[HSE06] silicon, substitutional gold next to hydrogen at an interstitial site, charge -1, spin 1/2, about C1 symmetry, nucleus: Au with 1 H at 1.62 Å and 4 Si at 2.39 to 2.45 Å, part of the defect, 2.45 Å from the atom with the most spin (remark: transition-metal guests' couplings missed their lab check; the orbital term is left out, and may be large): smallest-magnitude principal value of the ¹⁹⁷Au hyperfine tensor = 11.7 MHz, A(¹⁹⁷Au) principal value (second largest in magnitude) = -41.9 MHz, largest-magnitude ¹⁹⁷Au hyperfine A-tensor eigenvalue = -49.6 MHz, core-polarization part of the isotropic ¹⁹⁷Au hyperfine coupling = -3.98 MHz